crystal, space group, functional, bulk elastic modulus [GPa]
Cu3Au-type AuAg3, -, PBEsol, 132
CsSnClI2, Pmmm, PBE, 16
CaZrAg2Pb2, P-62m, PET-MAD-S 1.6 (machine-learned potential), 68
AuInSe2, P3m1, MACE-MPA-0 (machine-learned potential), 29